* elementary step Ta(CH3O)4(NH3)* → Ta(CH3OH)(CH3O)3(NH2)* on the N termination of ε-TaN(10-11): harmonic transition-state theory on RPBE//rev-vdW-DF2 log10 of the rate constant of the forward reaction in s⁻¹ at 200 °C 4.3, log10 of the rate constant of the forward reaction in s⁻¹ at 300 °C 5.9, log10 of the rate constant of the forward reaction in s⁻¹ at 400 °C 7.0, log10 of the reverse rate constant in s⁻¹ at 300 °C 8.6